Calculated properties

amorphous InGaZnO4, O atom (bonded to 1 In, 2 Ga and 1 Zn; 3.95 Å from the defect) at interstitial H (charge -1; as a hydroxyl; nearest metals Ga at 2.6 Å, Zn at 2.6 Å, Zn at 2.8 Å, In at 2.9 Å and In at 3.1 Å) by r²SCAN (remark: not checked against measurements; a learned potential made the glass; metals trap two of the electrons, and in HSE06 such forms are almost never as stable as charge +1; without the cell's charged background, about 0.2 eV higher per unit of positive charge; with the core hole its sign may differ) => initial-state chemical shift of the O 1s binding energy from its mean in the defect-free film 0.07 eV, O 1s BE shift (initial state only, same atom, defective minus pristine) -0.24 eV